Simulation summary

According to HSE06 (relaxed in HSE06), vacant O site in amorphous InGaZnO₄ (3 K/ps quench) (mean over sites) (remark: a learned potential made the glass; not checked against measurements) has a lowest single-hop barrier (charge +2, the vacancy moves) of 0.68 eV.
According to HISS, an O vacancy holding two H in amorphous In-Ga-Zn oxide (In:Ga:Zn = 3:1:1) (mean over sites) (remark: a learned potential made the glass; not checked against measurements) has a lowest single-hop barrier (charge 0, H moves among the metals) of 0.73 eV and a lowest single-hop barrier (charge 0, from two H on metals to one H on metal and a hydroxyl) of 1.60 eV.